Computed values

Calculations on a C atom (bonded to H and 2 C, and to Si of the surface; one of 2 alike) of intact adsorbed aniline on bare (11-20) face of 4H-SiC (coverage 0.93 per nm²) with PBEsol ΔSCF on r²SCAN+rVV10 geometries (remark: not checked against measurements) yield a C 1s XPS binding-energy shift w.r.t. C bonded to H and 2 C in gas-phase benzenamine, averaged over 2 such atoms of -0.29 eV. Calculations on a C atom (in a molecule with no bond to the surface; bonded to H, 2 C and Ru; C-C 1.43 to 1.52 Å, C-Ru 2.18 Å; one of 4 alike) of intact adsorbed (benzene)(1,3-cyclohexadiene)ruthenium on amorphous SiO2 with 4.1 OH per nm² (coverage 0.69 per nm²) with r²SCAN ΔSCF on r²SCAN+rVV10 geometries (remark: not checked against measurements; one small patch, and a learned potential made the glass; the surface is metastable, as it has a lower form) yield a core-level C 1s binding-energy shift (relative to C bonded to H, 2 C and Ru in gaseous Ru(C6H6)(chd), a mean over 4 such atoms) of -0.14 eV, an initial-state part of the C 1s shift (relative to C bonded to H, 2 C and Ru in gaseous Ru(C6H6)(chd), a mean over 4 such atoms) of 0.53 eV and a final-state (screening) part of the C 1s shift (relative to C bonded to H, 2 C and Ru in gaseous Ru(C6H6)(chd), a mean over 4 such atoms) of -0.67 eV. Calculations on a C atom (bonded to 2 C and N) of intact adsorbed aniline on hydroxylated α-Al2O3(1-102) (4.1 terminal OH/nm², 4.1 bridging OH/nm²) (coverage 0.82 per nm²) with PBEsol ΔSCF on r²SCAN+rVV10 geometries (remark: not checked against measurements) yield a ΔE_B(C 1s) relative to C bound to N and 2 C in aniline(g) of -0.52 eV. With PBEsol ΔSCF on r²SCAN+rVV10 geometries, we obtain for a C atom (in C12H29N3Ta; bonded to 3 H and C; C-C 1.52 Å; one of 6 alike) of reacted Ta(NtBu)(NEt2)3 (split into C12H29N3Ta (on O and Zr) and C4H10N (on Zr)) on clean m-ZrO2(-111) (coverage 0.56 per nm²) (remark: not checked against measurements; other products may be lower) a core-level C 1s binding-energy shift (relative to C bonded to 3 H and C in gaseous Ta(NtBu)(NEt2)3, a mean over 9 such atoms) of 0.42 eV. Calculations on a C atom (bonded to H and 2 C; one of 2 alike) of intact adsorbed thiophene on clean m-HfO2(-111) (coverage 0.76 per nm²) with HSE06 ΔSCF on r²SCAN+rVV10 geometries (remark: not checked against measurements) yield a core-level C 1s binding-energy shift (relative to C bonded to H and 2 C in gaseous thiophene) of -0.13 eV. With PBEsol ΔSCF on r²SCAN+rVV10 geometries, we obtain for a C atom (bonded to 2 Si and 3 Ti of the surface) of reacted CF (split into C (on Si and Ti) and F (on Ti)) on clean C54 TiSi2(001) surface (coverage 0.64 per nm²) (remark: not checked against measurements; the thin slab distorts; the surface is metastable, as it has a lower form; other products may be lower) a shift in C 1s core ionisation energy (binding energy plus adsorbate-free surface work function) relative to carbon attached to 4 H in CH4 gas of -4.05 eV. With r²SCAN ΔSCF on r²SCAN+rVV10 geometries, we obtain for a C atom (in C2H5Al; bonded to 2 H, C and Al) of the adsorbed product of the step O-H* + O-AlEt2* → (O)2AlEt* + C2H6 (earlier: AlEt3 monomer binds at O-H and loses Et as C2H6) on hydroxylated hexagonal La2O3(0001) (10.0 OH/nm²) (coverage 0.83 per nm²) (remark: not checked against measurements; one of several forms of this termination; the surface is metastable, as it has a lower form; the product may have lower forms; a little less sure, as it converged slowly) a C 1s core-level shift vs. C bonded to 2 H, C and Al in gas-phase Al(C2H5)3 of -2.09 eV and a screening part of the C 1s shift with respect to C bonded to 2 H, C and Al in gaseous triethylaluminium of -0.80 eV. Calculations on a C atom (in C2H6N; bonded to 3 H and N; one of 2 alike) of the adsorbed product of the step Zr(NMe2)4 → Zr(NMe2)3* + NMe2* on p(2×2) asymmetric-dimer reconstruction of clean Ge(100) (coverage 0.78 per nm²) with r²SCAN ΔSCF on r²SCAN+rVV10 geometries (remark: not checked against measurements; the product may have lower forms) yield a C 1s core-level shift (CLS) vs. gas-phase Zr(NMe2)4 C bonded to 3 H and N, mean of 8 alike atoms of -0.86 eV, an initial-state part of the C 1s shift (relative to C bonded to 3 H and N in gaseous Zr(NMe2)4, a mean over 8 such atoms) of 0.80 eV and a final-state effect on the C 1s BE shift relative to C bonded to 3 H and N in gaseous Zr(NMe2)4, an average over 8 such atoms of -1.66 eV.